Computed values

compound, symmetry, case, theory, c-axis resistivity scaling figure of merit (ρ0λ) [10⁻¹⁶ Ω m²]
TaNi2As2, P-3m1, -, PBEsol, 11.50
LuCuAl intermetallic, P6_3mc, with the lattice vectors of LuCuSn, PBEsol, 7.271